Simulation summary

| Formula | Space group | System | expt. | Theory | Remark | Result |
|---|---|---|---|---|---|---|
| Hg₄Zn₂Se₃Te₃ | Pm | ε_biax = +3% in the (100) plane, all other strains zero | - | PBE | - | strain energy 15.07 meV per atom; direction-averaged in-plane stress σ_ip (positive for tension) 2.413 GPa |
| Zn₃Mg₃N₄ | P2/m | - | - | PBE | - | calculated minimum direct band gap 0.919 eV |
| TiCrN₂ | Imma | - | - | PBEsol | - | density of states within about 0.4 eV of the Fermi energy 0.476 states/eV per atom; near-E_F spin polarization 12.12 %; largest local magnetic moment (spin contribution) 2.005 μ_B; total energy with respect to the P4/mmm-ordered phase 0.338 meV per atom |
| Sb2SeTe2 | - | sheet, +1% biaxial strain in its plane | - | PET-OMat-S (machine-learned potential) | - | strain energy 1.358 meV per atom; mean normal membrane stress (tension positive) 0.676 N/m |
| ZrW2N3 | P-3m1 | - | - | SCAN | - | density of states within about 0.2 eV of the Fermi energy 0.397 states/eV per atom |
| MoPtNiAl₃ | Amm2 | -2.4% [100] uniaxial strain | - | r²SCAN | - | calculated E_g 0.00 eV |
| MgHgF4 | Cmmm | - | - | SevenNet-l3i5 (machine-learned potential) | - | bulk elastic modulus 74 GPa |
| Co3NiCu4 | C2 | -1% biaxial strain in the (100) plane | - | PBEsol | - | cell volume per atom 10.7 Å^3/atom |
| Ga2TeSe | - | sheet, -1% uniaxial strain in its plane, at right angles to a shortest lattice vector | - | HSE06@PBE | - | calculated E_g 1.89 eV |
| 33R-SiC | R3m | - | SiC (α, wurtzite, P63mc): electron mass = 0.6 m_e | r²SCAN | - | m_e* 0.47 m₀ |
| zirconium(IV) nitride | I4̄3d | - | - | PBE | without LO-TO splitting | highest phonon wavenumber at q = 0 (without LO–TO splitting) 749 cm^-1 |
| PtCuAl3 | P3m1 | +2% biaxial strain in the (0001) plane | - | r²SCAN | doubtful | strain energy 10.87 meV per atom |